Simulation summary

formula	space group	system	functional	remark	E_surf [J/m2]
(210) GeNbNi surface	Pnma	without spin polarization	r2SCAN	-	1.97
(213) Ag2GeMnS4 surface	I-4	-	r2SCAN	may be polar	0.56
(105) Ru5Si4W surface	P4/mmm	-	r2SCAN	-	2.09
(213) Ge3RhSm surface	I4mm	-	r2SCAN	-	1.08